{"formula": "ScPdAuZn", "sg": "F4̄3m, cubic", "xc": "r2SCAN", "a-axis lattice constant [Å]": 6.420, "crystallographic density Dx [g/cm³]": 10.38, "average nearest-neighbor distance [Å]": 2.780}
{"formula": "LaOBr", "sg": "P4/nmm, tetragonal", "xc": "PBEsol", "a-axis lattice constant [Å]": 4.111, "cell parameter along the c axis [Å]": 7.357, "crystallographic density Dx [g/cm³]": 6.273, "average nearest-neighbor distance [Å]": 2.672, "experiment": "a = 4.159 Å (PbFCl type), density 6.11 g/cm³ (PbFCl type, X-ray density from lattice constants, X-ray diffraction)"}
{"formula": "SiTe₂", "sg": "I4̄2d, tetragonal", "case": "under uniaxial strain of -1.6% in the [001] direction", "xc": "r2SCAN", "a-axis lattice constant [Å]": 6.524, "cell parameter along the c axis [Å]": 9.744, "crystallographic density Dx [g/cm³]": 4.537, "average nearest-neighbor distance [Å]": 2.527, "d_min(Si–first shell) [Å]": 2.527, "maximum first-shell bond length around silicon [Å]": 2.527, "experiment": "unstrained SiTe2 (CdI2 type, P-3m1): density 4.39 g/cm³ (pycnometry)"}
{"formula": "La₂CoCuC", "sg": "P4/mmm, tetragonal", "xc": "r2SCAN", "a-axis lattice constant [Å]": 5.311, "cell parameter along the c axis [Å]": 3.598, "crystallographic density Dx [g/cm³]": 6.746, "average nearest-neighbor distance [Å]": 2.423}
{"formula": "BaSrAl₂Ga₂O₈", "sg": "P3̄, trigonal", "case": "+1% (0001) biaxial strain", "xc": "r2SCAN", "a-axis lattice constant [Å]": 5.377, "cell parameter along the c axis [Å]": 7.954, "crystallographic density Dx [g/cm³]": 4.556, "average nearest-neighbor distance [Å]": 1.914, "d_min(O–first shell) [Å]": 1.740, "maximum first-shell bond length around oxygen [Å]": 1.850}
{"formula": "MgZnSe₂", "sg": "P3m1, trigonal", "case": "under uniaxial strain of -3% in the [0001] direction", "xc": "r2SCAN", "a-axis lattice constant [Å]": 4.136, "cell parameter along the c axis [Å]": 6.521, "crystallographic density Dx [g/cm³]": 4.257, "average nearest-neighbor distance [Å]": 2.473, "d_min(Zn–first shell) [Å]": 2.437, "maximum first-shell bond length around zinc [Å]": 2.495}
{"formula": "HgGa₄P₄Se", "sg": "R3m, rhombohedral", "case": "-0.75% (0001) biaxial strain", "xc": "HSE06", "a-axis lattice constant [Å]": 3.886, "cell parameter along the c axis [Å]": 49.46, "crystallographic density Dx [g/cm³]": 5.255, "average nearest-neighbor distance [Å]": 2.383, "d_min(Hg–first shell) [Å]": 2.438, "maximum first-shell bond length around mercury [Å]": 2.660}
{"formula": "RbTlIn₂Cl₄", "sg": "P2/m, monoclinic", "xc": "r2SCAN", "a-axis lattice constant [Å]": 7.899, "lattice constant b [Å]": 4.574, "cell parameter along the c axis [Å]": 7.912, "crystallographic density Dx [g/cm³]": 4.076, "average nearest-neighbor distance [Å]": 3.218, "β angle of the conventional unit cell [degrees]": 109.5}
{"formula": "GaAl₂N₃", "sg": "I4/mmm, tetragonal", "case": "-0.8% (001) biaxial strain", "xc": "r2SCAN", "a-axis lattice constant [Å]": 2.877, "cell parameter along the c axis [Å]": 12.41, "crystallographic density Dx [g/cm³]": 5.357, "average nearest-neighbor distance [Å]": 2.023, "d_min(Ga–first shell) [Å]": 2.034, "maximum first-shell bond length around gallium [Å]": 2.104}
{"formula": "CdZn₄O₅", "sg": "R3m, rhombohedral", "case": "+3% (0001) biaxial strain", "xc": "HSE06", "a-axis lattice constant [Å]": 3.390, "cell parameter along the c axis [Å]": 39.70, "crystallographic density Dx [g/cm³]": 5.723, "average nearest-neighbor distance [Å]": 1.998, "d_min(O–first shell) [Å]": 1.963, "maximum first-shell bond length around oxygen [Å]": 2.222}
{"formula": "Pb₆S₂SeTe₃", "sg": "C2/m, monoclinic", "xc": "r2SCAN", "a-axis lattice constant [Å]": 7.704, "lattice constant b [Å]": 13.34, "cell parameter along the c axis [Å]": 7.692, "crystallographic density Dx [g/cm³]": 7.885, "average nearest-neighbor distance [Å]": 3.080, "β angle of the conventional unit cell [degrees]": 109.5}
{"formula": "B₂NP", "sg": "P4̄m2, tetragonal", "case": "at 4 GPa", "xc": "r2SCAN", "a-axis lattice constant [Å]": 2.885, "cell parameter along the c axis [Å]": 4.116, "crystallographic density Dx [g/cm³]": 3.228, "average nearest-neighbor distance [Å]": 1.727, "d_min(B–first shell) [Å]": 1.677, "maximum first-shell bond length around boron [Å]": 1.878}